Simulation summary

crystal  system  functional  remark  result
reaction Mo((CH3)3CN)2(N(CH3)2)2* → Mo((CH3)3CN)(N(CH3)2)2* + (CH3)3CN* on Mo(321) precovered with 5.4 Al per nm²  surface cell area 1.67 nm²  RPBE//rev-vdW-DF2  the reactant is unbound in this method, so this means little  E_TS − E_IS, with the adsorbed reactant as initial state 0.05 eV
reaction iPr-amd* → CH3CH(CH3)NC(CH2)NCH(CH3)CH3* + H* on Al/Cu-terminated η2-CuAl(001) (axes b < c < a)  iPr-amd: N,N'-diisopropylacetamidinate  RPBE//rev-vdW-DF2  -  E_TS − E_IS, with the adsorbed reactant as initial state 1.80 eV
the reaction SiH3CH3* → CH3* + SiH3* on Ni-terminated δ-Ni2Si(100) (axes b < a < c) precovered with 7.6 CH3 per nm²  1.05 nm² cell  r2SCAN+rVV10//rev-vdW-DF2  the same calculation in rev-vdW-DF2 missed its lab check on clean surfaces' barriers; the layer rearranges into a higher form than its reference, and a lower one may exist; the search may have missed a lower arrangement of the layer; only an estimate, as no saddle converged  E_TS − E_IS, with the adsorbed reactant as initial state 2.26 eV; transition-state energy relative to the separately adsorbed products 1.19 eV; apparent activation barrier, referenced to the gas-phase reactant 2.01 eV
the reaction NiCp(NO)* → Ni(NO)* + (Cp)* on Al/Ni-terminated NiAl(110) precovered with 12.8 Al per nm²  0.94 nm² cell  r2SCAN+rVV10//rev-vdW-DF2  the same calculation in rev-vdW-DF2 missed its lab check on clean surfaces' barriers; the surface itself rearranges  E_TS − E_IS, with the adsorbed reactant as initial state 0.02 eV; apparent activation barrier, referenced to the gas-phase reactant -3.43 eV
the reaction HI* → H* + I* on Ir(111) precovered with 1.9 (MeCp) per nm²  1.61 nm² cell  rev-vdW-DF2  this method missed its lab check on clean surfaces' barriers; the saddle is mainly another motion than the bond's breaking  E_TS − E_IS, with the adsorbed reactant as initial state 0.21 eV; transition-state energy relative to the separately adsorbed products 1.96 eV
elementary step cyclo[CH2CH2CH2CH2CHCH]* → cyclo[CH2CH2CH2CHCHCH]* + H* on h-MoSi2(10-11) with Si termination  -  r2SCAN+rVV10//rev-vdW-DF2  the same calculation in rev-vdW-DF2 missed its lab check  E_TS − E_IS, with the adsorbed reactant as initial state 1.59 eV; apparent activation barrier, referenced to the gas-phase reactant -0.03 eV
dissociation of SiBr3N(CH3)2* into SiBr2N(CH3)2* and Br* on the Si-terminated HfSi(210) surface (lattice parameters b < c < a)  -  r2SCAN+rVV10//rev-vdW-DF2  the same calculation in rev-vdW-DF2 missed its lab check; the saddle is mainly another motion than the bond's breaking  E_TS − E_IS, with the adsorbed reactant as initial state 0.17 eV; apparent activation barrier, referenced to the gas-phase reactant -0.98 eV
reaction HfH(cyclo[CCHCHCHCH])(NH)* → Hf(cyclo[CCHCHCHCH])(NH)* + H* on Hf/N-terminated HfN(100)  -  optB88-vdW//rev-vdW-DF2  the same calculation in rev-vdW-DF2 missed its lab check  E_TS − E_IS, with the adsorbed reactant as initial state 1.28 eV
splitting of CH3N(CH)CH* into co-products CH3NCH* and CH* on the (111) face of platinum  -  RPBE//rev-vdW-DF2  -  E_TS − E_IS, with the adsorbed reactant as initial state 1.04 eV
dissociation of adsorbed N2H4 into 2 adsorbed NH2 on Ru(10-15) with 8.9 preadsorbed NH per nm²  surface cell area 1.35 nm²  r2SCAN+rVV10//rev-vdW-DF2  the same calculation in rev-vdW-DF2 missed its lab check on clean surfaces' barriers; the layer rearranges into a higher form than its reference, and a lower one may exist  E_TS − E_IS, with the adsorbed reactant as initial state 0.74 eV; transition-state energy relative to the separately adsorbed products 3.07 eV; TS energy shift, covered minus clean surface, gas-referenced 1.30 eV
reaction Ta((CH3)3CN)* → Ta* + (CH3)3CN* on Al-terminated Al3Ta(110) precovered with 17.2 Al per nm²  surface cell area 1.4 nm²  RPBE//rev-vdW-DF2  the surface itself rearranges; the layer rearranges into a higher form than its reference, and a lower one may exist; an adsorbed state may be short-lived; the barrier may be far too high, as the path may not begin at the reactant's lowest pose; a lower path, on which other bonds change too, may exist; only an estimate, as no saddle converged  E_TS − E_IS, with the adsorbed reactant as initial state 2.11 eV
dissociation of adsorbed Rh(CF3C(O)CC(CF3)O)(CO)2 into adsorbed Rh(CO)2 and adsorbed CF3C(O)CC(CF3)O on Rh(100)  -  optB88-vdW//rev-vdW-DF2  the same calculation in rev-vdW-DF2 missed its lab check; only an estimate, as no saddle converged  E_TS − E_IS, with the adsorbed reactant as initial state 0.55 eV
the reaction SiH3Cl* → SiH3* + Cl* on Si-terminated PtSi(011) (axes b < a < c) precovered with 5.1 F per nm²  1.58 nm² cell  optB88-vdW//rev-vdW-DF2  the same calculation in rev-vdW-DF2 missed its lab check on clean surfaces' barriers  E_TS − E_IS, with the adsorbed reactant as initial state 1.45 eV; apparent activation barrier, referenced to the gas-phase reactant 1.00 eV; TS energy shift, covered minus clean surface, gas-referenced 0.89 eV
reaction Ru(chd)(CO)3* → Ru(cyclo[CH2CHCHCHCHCH])(CO)3* + H* on Al-terminated RuAl(100) precovered with 22.3 Ru per nm²  1.61 nm² cell, chd: 1,3-cyclohexadiene  r2SCAN+rVV10//rev-vdW-DF2  the same calculation in rev-vdW-DF2 missed its lab check on clean surfaces' barriers; the surface itself rearranges; may include the slab's own magnetism; the layer rearranges into a higher form than its reference, and a lower one may exist; an adsorbate's ring lies on the surface, and has nearly left its metal; it may split as it lands; the program warned about an electronic state; the search may have missed a lower arrangement of the layer; further bonds break past the saddle  E_TS − E_IS, with the adsorbed reactant as initial state 0.29 eV
H loss from cyclic CH2CH2CH2CH2CH2CH* to cyclic CH2CH2CH2CH2CHCH* and adsorbed H on Si-terminated Mo5Si3(110)  -  RPBE//rev-vdW-DF2  the barrier may be too low, as DFT didn't follow the whole path  E_TS − E_IS, with the adsorbed reactant as initial state 1.44 eV
hydrogen transfer from adsorbed TaH3 to the N-terminated ε-TaN(10-11) surface to form adsorbed TaH2  -  r2SCAN+rVV10//rev-vdW-DF2  the same calculation in rev-vdW-DF2 missed its lab check  E_TS − E_IS, with the adsorbed reactant as initial state 0.70 eV
Ni(CH2CHCH2)2* dissociation to Ni(CH2CHCH2)(CH2CHCH)* + H* on the (111) face of Si-terminated NiSi2 carrying 5.2 CH3 per nm²  surface cell area 1.15 nm²  r2SCAN+rVV10//rev-vdW-DF2  the same calculation in rev-vdW-DF2 missed its lab check on clean surfaces' barriers  E_TS − E_IS, with the adsorbed reactant as initial state 1.29 eV; apparent activation barrier, referenced to the gas-phase reactant -0.61 eV; TS energy shift, covered minus clean surface, gas-referenced 1.18 eV
SiH4* → SiH3* + H* on CoSi2(111), Si-terminated, 1.3 iPr-amd nm⁻² precoverage  1.49 nm² cell, iPr-amd: N,N'-diisopropylacetamidinate  optB88-vdW//rev-vdW-DF2  the same calculation in rev-vdW-DF2 missed its lab check on clean surfaces' barriers  E_TS − E_IS, with the adsorbed reactant as initial state 0.77 eV; transition-state energy relative to the separately adsorbed products 1.37 eV; apparent activation barrier, referenced to the gas-phase reactant 0.43 eV
HCN* → CN* + H* on Si-terminated Mo3Si(110) with 17.7 Si/nm² preadsorbed  surface cell area 1.35 nm²  rev-vdW-DF2  this method missed its lab check on clean surfaces' barriers; the surface itself rearranges; the search may have missed a lower arrangement of the layer; the saddle is mainly another motion than the bond's breaking  E_TS − E_IS, with the adsorbed reactant as initial state 1.51 eV; apparent activation barrier, referenced to the gas-phase reactant 0.05 eV
reaction Al(iPr-amd)(CH3)* → Al(CH3)* + iPr-amd* on Al/Cu-terminated θ-CuAl2(101)  iPr-amd: N,N'-diisopropylacetamidinate  optB88-vdW//rev-vdW-DF2  the same calculation in rev-vdW-DF2 missed its lab check; the surface itself rearranges  E_TS − E_IS, with the adsorbed reactant as initial state 1.26 eV
reaction ZrCpCl3* → Zr(cyclo[CCHCHCHCH])Cl3* + H* on Al-terminated D023-ZrAl3(110)  -  optB88-vdW//rev-vdW-DF2  the same calculation in rev-vdW-DF2 missed its lab check; further bonds break past the saddle  E_TS − E_IS, with the adsorbed reactant as initial state 0.94 eV; apparent activation barrier, referenced to the gas-phase reactant -0.72 eV
SiH3CH3* → CH3* + SiH3* on tetragonal WSi2(112) (Si-terminated) with 16.9 F/nm² preadsorbed  surface cell area 1.24 nm²  r2SCAN+rVV10//rev-vdW-DF2  the same calculation in rev-vdW-DF2 missed its lab check on clean surfaces' barriers; the surface itself rearranges; the layer rearranges into a lower form than its reference; the layer has a lower arrangement that the search missed; the barrier may be too high, as the path starts above the reactants' lowest state; counts from the reactant's rearranged layer; the top may be too high, as its layer is in a higher form than the reactant's; may include a further rebuilding of the surface; only an estimate, as no saddle converged  E_TS − E_IS, with the adsorbed reactant as initial state 6.04 eV
dissociation of adsorbed Al(C2H5)F2 into adsorbed AlF2 and C2H5 on the Al-terminated Ni2Al3(10-11) surface  -  r2SCAN+rVV10//rev-vdW-DF2  the same calculation in rev-vdW-DF2 missed its lab check  E_TS − E_IS, with the adsorbed reactant as initial state 0.57 eV; apparent activation barrier, referenced to the gas-phase reactant -2.05 eV
AlH(CH3)2* → AlH(CH3)* + CH3* on the (110) face of IrAl, Al/Ir-terminated, with 7.8 CH3 nm⁻² preadsorbed  surface cell area 1.02 nm²  rev-vdW-DF2  this method missed its lab check on clean surfaces' barriers; an adsorbed state may be short-lived; the saddle has no imaginary mode on a rigid slab; the surface itself rearranges; the layer rearranges into a higher form than its reference, and a lower one may exist  E_TS − E_IS, with the adsorbed reactant as initial state 1.68 eV